Simulation summary

double perovskite Sr<sub>2</sub>YNbO<sub>6</sub>, free holes by r2SCAN with spin–orbit coupling (remark: The holes are so heavy that they may hop rather than move in bands, which the calculation assumes) -> thermopower S with 1e+18 carriers/cm³ at 300 K 801 μV K⁻¹, thermopower S with 1e+19 carriers/cm³ at 300 K 603 μV K⁻¹, thermopower S with 1e+20 carriers/cm³ at 300 K 405 μV K⁻¹, thermopower S with 1e+21 carriers/cm³ at 300 K 207 μV K⁻¹
Ga<sub>5</sub>As<sub>3</sub>S<sub>3</sub> (Pmm2, no. 25), free holes by r2SCAN with spin–orbit coupling -> thermopower S with 1e+18 carriers/cm³ at 300 K 442 μV K⁻¹, thermopower S with 1e+19 carriers/cm³ at 300 K 244 μV K⁻¹, thermopower S with 1e+20 carriers/cm³ at 300 K 64 μV K⁻¹, thermopower S with 1e+21 carriers/cm³ at 300 K 31 μV K⁻¹
Sr3MgPtO6 (R-3c), holes by HSE06 with spin–orbit coupling (remark: The holes are so heavy that they may hop rather than move in bands, which the calculation assumes) -> thermopower S with 1e+18 carriers/cm³ at 300 K 746 μV K⁻¹, thermopower S with 1e+19 carriers/cm³ at 300 K 548 μV K⁻¹, thermopower S with 1e+20 carriers/cm³ at 300 K 349 μV K⁻¹, thermopower S with 1e+21 carriers/cm³ at 300 K 150 μV K⁻¹
Y<sub>2</sub>AlF<sub>9</sub> (P-3m1, no. 164), free holes by HSE06 with spin–orbit coupling -> thermopower S with 1e+18 carriers/cm³ at 300 K 811 μV K⁻¹, thermopower S with 1e+19 carriers/cm³ at 300 K 612 μV K⁻¹, thermopower S with 1e+20 carriers/cm³ at 300 K 414 μV K⁻¹, thermopower S with 1e+21 carriers/cm³ at 300 K 213 μV K⁻¹
ZnAlON (Pca2<sub>1</sub>, no. 29), conduction-band electrons by r2SCAN with spin–orbit coupling -> thermopower S with 1e+18 carriers/cm³ at 300 K -343 μV K⁻¹, thermopower S with 1e+19 carriers/cm³ at 300 K -160 μV K⁻¹, thermopower S with 1e+20 carriers/cm³ at 300 K -45 μV K⁻¹
SrLa<sub>2</sub>Ta<sub>2</sub>N<sub>6</sub> (I4/mmm, no. 139), free holes by r2SCAN with spin–orbit coupling (remark: The undoped crystal's own electrons and holes change the coefficient by 10 μV/K or more up to 10¹⁹ per cm³ at 600 K and up to 10²⁰ at 900 K, and the second set's often at heavier doping and lower temperature too. Those values, of which some even have their sign reversed, hang on the gap, and on giving electrons and holes the same relaxation time. r2SCAN usually makes a gap too narrow. HSE06 gives these bands a gap of 0.85 eV) -> thermopower S with 1e+18 carriers/cm³ at 300 K 524 μV K⁻¹, thermopower S with 1e+19 carriers/cm³ at 300 K 331 μV K⁻¹, thermopower S with 1e+20 carriers/cm³ at 300 K 140 μV K⁻¹, thermopower S with 1e+21 carriers/cm³ at 300 K 39 μV K⁻¹
MgInGaTe<sub>4</sub> (I-4, no. 82), free holes by HSE06 with spin–orbit coupling -> thermopower S with 1e+18 carriers/cm³ at 300 K 485 μV K⁻¹, thermopower S with 1e+19 carriers/cm³ at 300 K 290 μV K⁻¹, thermopower S with 1e+20 carriers/cm³ at 300 K 119 μV K⁻¹, thermopower S with 1e+21 carriers/cm³ at 300 K 36 μV K⁻¹
CuGaTe<sub>2</sub> (R3m, no. 160), conduction-band electrons by r2SCAN with spin–orbit coupling (remark: The undoped crystal's own electrons and holes change the coefficient by 10 μV/K or more up to 10²⁰ per cm³ at 300 K, up to 10²⁰ at 600 K and up to 10²¹ at 900 K, and the second set's often at heavier doping and lower temperature too. Those values hang on the overlap, and on giving electrons and holes the same relaxation time. r2SCAN can close a real gap. HSE06 gives these bands no gap) -> thermopower S with 1e+18 carriers/cm³ at 300 K -14 μV K⁻¹, thermopower S with 1e+19 carriers/cm³ at 300 K -15 μV K⁻¹, thermopower S with 1e+20 carriers/cm³ at 300 K -21 μV K⁻¹, thermopower S with 1e+21 carriers/cm³ at 300 K -33 μV K⁻¹